Calculated properties

α-aluminium oxide, chlorine–carbon defect pair (Cl_O–C_O), charge 0, spin 1/2, about C1 symmetry, nucleus: Al with 5 O at 1.84 to 2.22 Å and 1 C at 1.97 Å, 1.97 Å from the atom with the most spin; DD-PBE0 on HSE06 geometries (remark: the isotropic part lacks core polarization); isotropic ²⁷Al hyperfine coupling a 29.6 MHz; axial ²⁷Al hyperfine coupling b (A∥ = a + 2b) 4.54 MHz
gas-phase dissociative ionization e⁻ + Cr(C2Me2)(CO)4 → Cr(CO)4⁺ + MeC≡CMe + 2 e⁻, C2Me2: 2-butyne; ωB97M-V//ωB97X-D3(BJ) (remark: not checked against measurements; far from the other functionals; a ground state's spin is unsure); thermochemical threshold energy at 0 K 8.18 eV
Sn 2-atom cluster supported on TiN(111) with a complete F layer occupying the next layer of N sites, lowest form found, unreacted with the surface; RPBE (remark: the same calculation in r2SCAN+rVV10 missed its lab check; an idealized termination); binding energy per atom against free atoms (positive if bound) 1.21 eV
single Sb adatom on the Ir(111) surface, unreacted with the surface; RPBE (remark: the same calculation in r2SCAN+rVV10 missed its lab check); binding energy against the free atom (positive if bound) 3.98 eV
zinc blende ZnS, stress-free; r²SCAN (remark: not checked against measurements); energy relative to the wurtzite phase -5.3 meV per formula unit
amorphous SiO2 with 4.1 OH per nm², reaction O-H* + O-Cu(acac)* → (O)2Cu* + Hacac (later ligand exchange; following O-H* + Cu(acac)2 → O-Cu(acac)* + Hacac; the grafted Cu is bonded to one O and one OH of the surface), 1.45 nm² cell; r2SCAN+rVV10 (remark: not checked against measurements; may be largely strain; one patch of a glass that a learned potential made); reaction energy (to the separated products) 1.95 eV; reaction energy (to the adsorbed products, before desorption) 0.80 eV; desorption energy of the gaseous product 1.15 eV
amorphous ternary oxide containing gallium and zinc in a mole ratio of 5 to 1, Ga atom (bonded to 4 O; 3.68 Å from the defect) at an O vacancy (charge 0; the missing O was bonded to 3 Ga; nearest metals Ga at 1.5 Å, Ga at 1.7 Å, Ga at 2.4 Å, Ga at 3.1 Å and Ga at 3.4 Å); HSE06 on r2SCAN geometries (remark: such values missed their lab check; a learned potential made the glass); quadrupole coupling C_Q of ⁷¹Ga -21.0 MHz
solid Mg(C2H12B2N)2(dme) (C2H12B2N has SMILES [BH3-][N+]([BH3-])(C)C), molecular crystal, space group C2/c, 4 formula units per primitive cell; rev-vdW-DF2 (remark: this method missed its lab check on differences between like compounds; probably too high, as the crystal has no thermal expansion or disorder); sublimation entropy at 298 K and 1 bar 217 J/(mol K)
In-Ga-Zn oxide (amorphous, 1:1:2 metal atomic ratio), Zn atom (bonded to 4 O; 3.94 Å from the defect) at an O vacancy (charge 0; the missing O was bonded to 2 In and 1 Ga; nearest metals Ga at 1.5 Å, In at 1.7 Å, In at 2.2 Å, Ga at 3.3 Å and Ga at 3.5 Å); HSE06 on r2SCAN geometries (remark: such values missed their lab check; a learned potential made the glass); quadrupole coupling C_Q of ⁶⁷Zn 19.5 MHz
amorphous ternary oxide containing indium and gallium in a mole ratio of 1 to 2, Ga atom (bonded to 4 O; 3.92 Å from the defect) at interstitial H (charge -1; as H on metal; nearest metals Ga at 1.7 Å, Ga at 1.9 Å, In at 3.3 Å, Ga at 3.4 Å and Ga at 3.4 Å); HSE06 on r2SCAN geometries (remark: such values missed their lab check; a learned potential made the glass; usually not the lowest form at this charge); quadrupole coupling C_Q of ⁷¹Ga -8.3 MHz
baddeleyite-type hafnium dioxide, lithium–tin defect pair (Li_i–Sn_Hf), charge 0, spin 1/2, about C1 symmetry, nucleus: O with 2 Hf at 2.03 to 2.13 Å, 1 Sn at 2.14 Å and 1 Li at 2.22 Å, 2.14 Å from the atom with the most spin; r2SCAN on HSE06 geometries (remark: this charge is never the stable one); net spin on the atom (in its Voronoi cell) 0.066 electrons
macedonite (lead titanium oxide), substitutional vanadium impurity at the titanium site; r2SCAN with HSE06 band edges (remark: this method missed its lab check on levels); zero phonon line (electron capture at charge +1) 1.61 eV; relaxation energy (electron capture at charge +1) 0.61 eV; classical barrier to nonradiative capture (electron capture at charge +1) 0.41 eV
bare TiC(100), ordered monolayer of the phosphonic acid C6H7O3P (R-PO(OH)2 → RPO3H* + ½ H2, R = phenyl), 3.57 molecules per nm², 1 per cell; optB88-vdW on rev-vdW-DF2 geometries (remark: this kind of calculation missed its lab check; such changes were mostly too negative; noisy by about 0.05 eV); change in work function on coating -0.44 eV
2H-aluminium nitride, substitutional technetium impurity at the aluminum site, net spin 5 μB at charge -1 and 4 μB at charge -2; HSE; transition level above valence band (-1/-2) 5.14 eV; transition level below conduction band (-1/-2) 0.45 eV
Ni at the bcc-Mo Σ17 (530)[001] symmetric tilt grain boundary, most stable interstitial site, one solute atom per 0.87 nm²; r²SCAN (remark: this method missed its lab check); segregation energy from a substitutional site in bulk Mo (negative if bound) -0.98 eV
Si–Si oxidation reaction between the HO2⁻ anion and the SiH(SiH3)2–SiH3 molecular cluster model of silicon in water, 1 further explicit water, etchant at 1 mol/L, multistep oxidation; r2SCAN-D4/SMD//B3LYP-D4 (remark: this method missed its lab check; in ωB97M-V/SMD it lies below a neighboring minimum, so is no barrier from that side; with so few waters the separated reactants lie too high, so the etchant seems too reactive); Gibbs energy of the first transition state relative to the separated reactants (Si-O forms, 25 °C) 25.8 kJ/mol
the reaction HCOOH* → HCOO* + H* on Ru(0001) precovered with 2.9 tmm per nm², 1.02 nm² cell, tmm: trimethylenemethane; RPBE//rev-vdW-DF2 (remark: the barrier may be too high, as the path starts above the reactants' lowest state); reverse activation barrier from the separately adsorbed products 1.17 eV; energy of the transition state less that on the clean surface, both relative to the gas 1.05 eV
N in-diffusion saddle point for the mixed Ni–Si termination of NiSi(010), axes b < a < c, 1.7 N atoms/nm², between its most stable site on the surface and that up to 2.15 Å deep; rev-vdW-DF2 (remark: a whole plane shifted sideways, so it may depend on the slab's size); vibrational frequency of N in the fixed host (lower of two modes across the path) 405 cm⁻¹; vibrational frequency of N in the fixed host (higher of two modes across the path) 703 cm⁻¹
HfCp(NH)Cl2 adsorbed on Hf/N-terminated HfN(100); rev-vdW-DF2 (remark: this method missed its lab check); formation energy (against Hf(s), CH4(g), HCl(g), NH3(g) and H2(g)) -2.06 eV
h-BN (space group P63/mmc), C on N's site next to interstitial H, at the measured lattice, charge -1, spin 1/2, about C3v symmetry, nucleus: B with 3 N at 1.48 Å and 1 H at 1.55 Å, 1.55 Å from the atom with the most spin; HSE (remark: this charge is never the stable one; in a test radical the isotropic part was over 25% off the all-electron value); isotropic ¹¹B hyperfine coupling a 71.1 MHz; axial ¹¹B hyperfine coupling b (A∥ = a + 2b) 21.7 MHz
SiF2I2/HfSi(210) (Si termination, lattice parameters b < c < a); detailed balance with unit sticking on RPBE//rev-vdW-DF2 (remark: the same calculation in rev-vdW-DF2 missed its lab check on binding energies; an adsorbate has partly split); log10 of the desorption rate constant in s⁻¹ (200 °C) 10.2; log10 of the desorption rate constant in s⁻¹ (300 °C) 11.2; log10 of the desorption rate constant in s⁻¹ (400 °C) 12.0
gas-phase metathesis of Ni(CH2CHCH2)2 with SiH3N(CH3)2 yielding Ni(CH2CHCH2)(N(CH3)2) and SiH3CH2CHCH2; PW6B95-D3(BJ)//ωB97X-D3(BJ) (ωB97X-V for some structures) (remark: not checked against measurements); reaction enthalpy at 298 K 113.8 kJ/mol
BSG dielectric containing four boron atoms per 15 silicon atoms (represented by Si30B8O72), one H2O molecule, at one cell's bottleneck, in a ring of 6 Si, 4 B and 10 O atoms, centred 1.55 Å from the nearest atom of the undisturbed glass, closest contact H to O 1.86 Å; transition-state theory on r2SCAN+rVV10 (remark: not checked against measurements; the glass is a bond-switching model; may hold only below about 10^5 Pa; a lower path may be missing; uncertain by an order of magnitude or more; a real film may be far more permeable); log10 of the permeability in mol/(m s Pa) (that cell's, dilute gas, 25 °C) -17.9
bilayer of MoSiGeN4 (N-Ge-N-Mo-N-Si-N from the bottom) on WSi2N4 with its upper layer shifted 5/12 of the cell's long diagonal from AbBcBbA AcCbCcA stacking, sites lettered from the bottom, anions in capitals, strained to a common lattice, AbBcBbA BaAcAaB is at 1/3; r2SCAN+rVV10 (remark: not checked against measurements); energy relative to AbBcBbA BaAcAaB stacking 14.43 meV per unit cell; interlayer spacing between the facing atomic planes 2.906 Å; electrostatic potential step (vacuum above minus below) 614.8 mV
zirconium disilicide (ZrSi2) (space group Cmcm), F_i migration, at the highest saddle for diffusion in three dimensions, F next to 2 Si and 2 Zr; r²SCAN (remark: rough, from a coarse k-mesh); relaxation volume 14.7 Å³
the reaction Ni(CH2CHCH2)(Cp)* → Ni(cyclo[CCHCHCHCH])(CH2CHCH2)* + H* on Al-terminated Ni2Al3(10-11); RPBE//rev-vdW-DF2 (remark: the path may rise further; only an estimate, as no saddle converged); activation barrier from the adsorbed reactant 0.24 eV; energy of the transition state relative to the gas-phase reactant -0.14 eV
amorphous In-Ga oxide (In:Ga = 3:1), O atom (bonded to 3 In; 3.33 Å from the defect) at interstitial H (charge -1; as H on metal; nearest metals In at 1.8 Å, In at 2.1 Å, In at 2.8 Å, In at 2.9 Å and In at 3.5 Å); r²SCAN (remark: such values missed their lab check; a learned potential made the glass; usually not the lowest form at this charge); quadrupole coupling C_Q of ¹⁷O 4.83 MHz; field-gradient asymmetry η 0.66
tungsten(IV) selenide (WSe2) (space group P63/mmc), 2H polytype, in shear on (10-10) along [-12-10], other stresses relaxed; HSE06 on r2SCAN+rVV10 geometries (remark: the same calculation in r2SCAN+rVV10 missed its lab check); ideal shear strength (estimated at r2SCAN+rVV10's peak strain) 10.6 GPa
amorphous ternary oxide containing indium and zinc in a mole ratio of 1 to 3, O atom (bonded to 4 Zn; 3.59 Å from the defect) at interstitial H (charge -1; as a hydroxyl; nearest metals Zn at 2.5 Å, Zn at 2.6 Å, Zn at 2.7 Å, Zn at 2.7 Å and In at 2.9 Å); r²SCAN (remark: such values missed their lab check; a learned potential made the glass; it may ionize in a larger cell; metals trap two of the electrons, and in HSE06 such forms are almost never as stable as charge +1; includes a lasting rearrangement of the glass); quadrupole coupling C_Q of ¹⁷O 2.82 MHz; field-gradient asymmetry η 0.73
tantalum disilicide (TaSi2) (space group P6222), sulfur in an interstitial position, another low site, S next to 4 Si and 3 Ta, host Si displaced off the lattice sites, 0.83 Å from the nearest ideal Si site; r²SCAN; shortest S-Si distance 2.07 Å; shortest S-Ta distance 2.46 Å
otherwise H-covered Si(001)-2×1 with unrebonded SB steps, reaction SbH3(g) → SbH2* + H* (dissociative adsorption) at two neighbouring atoms of a step's edge (bare Si and bare Si), 4.73 nm² cell; r2SCAN+rVV10 (remark: a structure isn't fully relaxed; its electronic state is in doubt); zero-point correction to the adsorption energy before reaction 0.03 eV
Mn-for-Al substitution at the CSL interface of RuAl(110) and TiN(111) (N-terminated), one solute atom per 1.64 nm², matched at 13:21 surface cells, rotated by 11.3°, TiN strained by 1.7% and -1.2%; r²SCAN (remark: not checked against measurements; an idealized interface, with no sites tried inside the TiN; the host has moments that may be an artifact); free-surface segregation energy from a substitutional site in bulk RuAl (negative if bound) (solute on the RuAl fracture surface) -0.07 eV